[DFT-PBE] Cs4SrMnTe4 in I222: density = 3.97 g/cm3, E_compound − E_competing phases = 50 meV/atom, atomization energy per atom = 2.82 eV/atom
[r2SCAN+U] LiMnGaF6 in P42nm: maximum spin polarization of the current over all directions = 0.0 %, largest altermagnetic splitting between spin-up and spin-down bands = 0.00 eV, average AM spin splitting = 0.000 eV, stabilization energy of the best altermagnetic state over the best non-altermagnetic state = -0.3 meV per magnetic atom
[DFT-PBE] antiperovskite Sc3AlN: V/N = 17.2 Å³/atom
[DFT-r2SCAN] Ni2ZnGa in Fm-3m, no spin: compression modulus = 175 GPa
[DFT-r2SCAN] LuW4B4 in Immm: density = 15.14 g/cm3, E_compound − E_competing phases = 8 meV/atom, atomization energy per atom = 7.21 eV/atom, density of states at the Fermi energy = 0.24 per eV per atom
[r2SCAN+rVV10] VO2F in P212121: net magnetization = 0.00 μB/atom
[DFT-r2SCAN] LiBiS2 in R-3m: density = 5.40 g/cm3, E_compound − E_competing phases = -15 meV/atom, atomization energy per atom = 3.29 eV/atom
[DFT-r2SCAN] KRh3Pb2 in P6/mmm: density = 9.48 g/cm3, atomization energy per atom = 3.75 eV/atom, density of states at the Fermi energy = 0.61 per eV per atom
[DFT-HSE06] lithium thioantimonate in I-43m: calculated energy band gap = 3.06 eV
[DFT-PBE] Cs5Sr2Sb3 in I4/mmm: net magnetization = 0.00 μB/atom
[r2SCAN+rVV10] Ba3MnS5 in P63/m: maximum on-site magnetic moment = 4.35 Bohr magnetons, saturation magnetization = 0.00 T, energy by which FM order is favored over the best competing order = -75 meV per magnetic atom
[DFT-r2SCAN] LuFe3B2 in P6/mmm: compression modulus = 191 GPa